Calculated properties

| compound | symmetry | case | theory | result |
|---|---|---|---|---|
| Nb6InAl | Pm-3 | (201) surface | r2SCAN | work function 4.2 eV |
| La3Cu4Sb4 | Immm, no. 71 | - | r2SCAN | formation energy -0.7 eV/atom |
| La4Bi3Se | P2/c, no. 13 | - | r2SCAN+rVV10 | elongation of the equilibrium shape 1; flatness of the equilibrium shape 1.01; mean surface energy of the equilibrium shape 0.638 J/m²; formation energy of a 5 nm particle -1.329 eV per atom; sphericity of the equilibrium shape 0.81 |
| TiVO4 | C222_1, no. 20 | - | HSE06 | calculated band gap 2.2 eV |
| Na2Mn(SO4)2 | C2/c, no. 15 | - | r2SCAN+U+rVV10 | bulk modulus 50 GPa |
| Ba2Pd7 | R-3m, no. 166 | - | r2SCAN | formation energy -0.5 eV/atom |
| Ba2Nb2O7 | C2/m, no. 12 | - | HSE06 | calculated least direct gap 5.87 eV; density 4.22 g/cm³; energy above competing phases 44 meV/atom |
| (001)-oriented alpha-MnMoO4-type CrVO4 surface | - | on: anion | r2SCAN+U | adsorption energy of H on an anion -0.46 eV |
| Pd5Se | C2/m, no. 12 | - | r2SCAN | magnetic moment 0.0 μB/atom |
| Mn2Al13 | P-1, no. 2 | - | r2SCAN | formation energy -0.1 eV/atom |
| WRu3 | P63/mmc | (20-21) surface | r2SCAN | work function 4.8 eV |
| V2MnCo3Ga2 | Pn-3m, no. 224 | - | r2SCAN | magnetic moment 0.2 μB/atom |
| Li4OBr2 | I4/mmm, no. 139 | - | r2SCAN+D4 | shear modulus 25 GPa; Young's modulus 61 GPa |
| Pd6Te | R-3m, no. 166 | - | r2SCAN | formation energy -0.1 eV/atom |
| ZnZr8N4 | I4/m, no. 87 | Si_{i} | r2SCAN | binding energy of one added Si atom -0.14 eV; volume that one added Si atom takes up 18.6 Å³; change of the cell's net moment with one Si atom added 0.00 μB |
| CuNi7S16 | R-3, no. 148 | - | HSE06 | calculated band gap 0.0 eV |